Compound, Symmetry, Functional, Result, experimental value
KZr3Te2, P4/mmm, r2SCAN, crystallographic density D_x 5.93 g/cc; cohesive energy of the solid 4.59 eV atom⁻¹; electronic density of states at the Fermi level N(E_F) 0.487 per eV per atom, -
rhombohedral Ca2CuGa3P4, R3m, r2SCAN, crystallographic density D_x 3.93 g/cc; decomposition energy ΔE_d (compound minus competing phases) 20 meV per atom; cohesive energy of the solid 3.80 eV atom⁻¹, -
MoO3, Pa-3, r2SCAN+U, crystallographic density D_x 4.22 g/cc; decomposition energy ΔE_d (compound minus competing phases) 10 meV per atom, "MoO3 (orthorhombic, Pnma): density = 4.69 g/cm³"
trigonal AcO, P-3m1, r2SCAN+rVV10, crystallographic density D_x 9.07 g/cc; decomposition energy ΔE_d (compound minus competing phases) 74 meV per atom; cohesive energy of the solid 6.32 eV atom⁻¹, -